Compound, Space group, Theory, Result
cubic GaTi4Se4S4, F-43m, HSE06, sizes of the largest moments within atomic spheres (Ti) 0.59 μB
triclinic CuPdO3, P-1, HSE06, sizes of the largest moments within atomic spheres (Cu) 0.73 μB
orthorhombic Bi2NiUO8, Cmmm, HSE06, sizes of the largest moments within atomic spheres (Ni) 1.72 μB; sizes of the largest moments within atomic spheres (O) 0.12 μB
orthorhombic RbCuCl3 (rubidium copper trichloride), Pbcn, HSE06, sizes of the largest moments within atomic spheres (Cu) 0.66 μB; sizes of the largest moments within atomic spheres (Cl) 0.13 μB